DFT results

r2SCAN+rVV10 run on Fr2SbH in Pnma finished: average volume per atom = 41.1 Å^3/atom